## monoclinic Ru3Ni3Ge2Si2 (space group Cm, #8), +1% biaxial strain in the (010) plane
DFT-HSE06 results
theoretical E_gap: 0.00 eV

## Ga2SeS (space group Cm)
HSE06+D3 results
unit cell dimension a: 9.941 angstrom
length of lattice vector b: 3.695 angstrom
c-axis lattice parameter: 5.591 angstrom
ρ: 4.209 g cm⁻³
mean nearest-neighbour (NN) spacing: 2.382 angstrom
angle β between the conventional lattice vectors a and c: 105.8 deg

## tetragonal MgVF6 (space group I4/mmm, #139)
DFT-r2SCAN results
net magnetization: 0.12 Bohr magnetons per atom

## rhombohedral MgPb3SnSe5 (space group R3m, #160)
MACE-MPA-0 (machine-learned potential) results
remark: without LO-TO splitting
highest Γ-point phonon frequency: 231 1/cm

## monoclinic SnMoS2Se2 (space group Pm, #6)
DFT (LDA) results
electronic density of states near the Fermi level (within about 0.2 eV): 0.349 states/eV per atom

## monoclinic La2NiCu (space group P21/m, #11)
DFT-HSE06 results
electronic density of states near the Fermi level (within about 0.2 eV): 0.700 states/eV per atom

## monoclinic Sc4AlSeS2 (space group P2/m, #10)
DFT-HSE06 results
theoretical E_gap: 0.00 eV

## orthorhombic manganese metagermanate (space group Cmcm, #63)
DFT-r2SCAN results
remark: not the ground state
net magnetization: 1.00 Bohr magnetons per atom

## hexagonal RbCdCO3H (space group P-6m2, #187)
vdW-DF-cx results
theoretical E_gap: 1.10 eV

## SrMg2Te3 (space group P-3m1)
PET-OMat-S (machine-learned potential) results
volume per atom: 30.2 Å3/atom

## Hf2ZrSiO8 (space group P-42m)
DFT-r2SCAN results
formation enthalpy: -3.63 eV per atom

## β-barium metaborate, +2% uniaxial strain along [0001], other dimensions held
DFT-r2SCAN results
lowest Γ-point phonon frequency excluding acoustic modes (imaginary reported as negative): 49.80 1/cm
orientationally averaged electronic relative permittivity ε_r,∞: 2.659
n_avg (long-wavelength limit, mean over directions): 1.631
extraordinary minus ordinary refractive index: -0.118
experimental value: unstrained BaB2O4 (β, R3c): refractive index = 1.66 (single crystal), size of the birefringence = 0.1126 (single crystal)